formula  system  method  remark  result
a free-standing (211) film of 5 cation layers cut from antipolar orthorhombic (Pbca) Hf0.5Zr0.5O2  indexed on a 10.0 × 5.2 × 5.1 Å cell, Hf and Zr in alternate planes, at +3% biaxial strain, bare  r2SCAN on r2SCAN+rVV10 geometries  not checked against measurements; it may have no barrier to the lower form; only metastable  surface energy per unit area (mean of both faces, relative to the equally strained crystal) 1.39 J/m2; relative energy (unstrained monoclinic P21/c bulk taken as zero) 515.8 meV per cation; absolute vacuum-level difference between the two surfaces 0.08 eV
unsupported 6-cation-layer HfO₂ (100) slab cleaved from the antipolar Pbca phase  indexed on a 10.0 × 5.2 × 5.0 Å cell, bare  HSE06 on r2SCAN+rVV10 geometries  not checked against measurements; it may have no barrier to the lower form; only metastable  surface energy per unit area (mean of both faces) 1.95 J/m2; E_rel (reference: bulk monoclinic P21/c) 591.5 meV per cation; absolute vacuum-level difference between the two surfaces 0.00 eV